Formula  Symmetry  Case  Method  Remark  Result
tetragonal Ta4CoP(101) surface  P4/mcc  5.7 Å film  r2SCAN+rVV10  doubtful: it includes the strain energy of another functional's geometry  E_surf 3.0 J/m²
hexagonal Pt3In2  P63/mmc  Re-on-Pt substitution, 1 in 24  GGA-PBEsol  -  D(E) averaged from about 0.4 eV below to about 0.4 eV above E_F 0.317 states/eV per atom